Calculated properties

Within isotropic Eliashberg theory in r²SCAN, CaTi2NbIn2 in P4/mmm (spin-orbit: if heavy) is found to have a r2SCAN-based isotropic Migdal–Eliashberg critical temperature corrected for spin-orbit interaction where applicable of 1.6 K.
Pd₃Pb₂S₂ in Pmmn, orthorhombic (spin-orbit: if heavy) was studied in Eliashberg theory (on r²SCAN's linear response, with PBEsol's spin-orbit correction), where its r2SCAN-based isotropic Migdal–Eliashberg critical temperature corrected for spin-orbit interaction where applicable equals 0.0 K, its anisotropic Migdal–Eliashberg critical temperature Tc (r²SCAN, SOC-corrected where applicable) equals 0.0 K, its λep (r2SCAN, with any SOC correction) equals 0.27, its Allen-Dynes logarithmic average frequency ωln (r2SCAN, any SOC correction included) equals 8.6 meV, its r2SCAN electronic specific heat coefficient γ, including any spin-orbit correction equals 4.37 mJ/(mol K²) and its electron–phonon coupling constant times mean square phonon energy equals 51 meV².
V₃BN in Cmcm, orthorhombic (spin-orbit: if heavy) was studied in isotropic Eliashberg theory in r²SCAN, where its r2SCAN-based isotropic Migdal–Eliashberg critical temperature corrected for spin-orbit interaction where applicable equals 0.7 K.
Zr3Al2 in P42/mnm (spin-orbit: if heavy) was studied in isotropic Eliashberg theory in r²SCAN, where its r2SCAN-based isotropic Migdal–Eliashberg critical temperature corrected for spin-orbit interaction where applicable equals 8.1 K.
Co₇NiSi₁₆ in Fm-3m, cubic was studied in isotropic Eliashberg theory in r²SCAN, where its r2SCAN-based isotropic Migdal–Eliashberg critical temperature corrected for spin-orbit interaction where applicable equals 0.0 K.
Y₃CO in Fddd, orthorhombic (spin-orbit: if heavy) was studied in isotropic Eliashberg theory in r²SCAN, where its r2SCAN-based isotropic Migdal–Eliashberg critical temperature corrected for spin-orbit interaction where applicable equals 0.0 K.
ZnPt₃O₄ in P2/m, monoclinic (spin-orbit: if heavy) was studied in Eliashberg theory (on r²SCAN's linear response, with PBEsol's spin-orbit correction), where its r2SCAN-based isotropic Migdal–Eliashberg critical temperature corrected for spin-orbit interaction where applicable equals 0.0 K, its anisotropic Migdal–Eliashberg critical temperature Tc (r²SCAN, SOC-corrected where applicable) equals 0.0 K, its total EPC strength equals 0.10, its logarithmically averaged phonon energy ħω_log equals 12.4 meV, its r2SCAN electronic specific heat coefficient γ, including any spin-orbit correction equals 3.21 mJ/(mol K²) and its electron–phonon coupling constant times mean square phonon energy (r2SCAN, including any spin–orbit correction) equals 73 meV².
Within isotropic Eliashberg theory in r²SCAN, Al₇B₁₈ in R-3m, rhombohedral (spin-orbit: if heavy) is found to have a r2SCAN-based isotropic Migdal–Eliashberg critical temperature corrected for spin-orbit interaction where applicable of 2.5 K.